Computed values

| Crystal | Case | Method | Remark | Modification-induced vacuum level shift, measured against the potential deep inside the slab [eV] |
|---|---|---|---|---|
| Br-adsorbed GaAs(110) (θ = 17.7 Br/nm², initially adsorbate-free surface) | surface unit cell of 1.35 nm² | RPBE//r²SCAN+rVV10 | a lower structure may exist; a rebuilt layer, which a real surface needn't reach; r2SCAN+rVV10 missed its lab check on level shifts | 0.60 |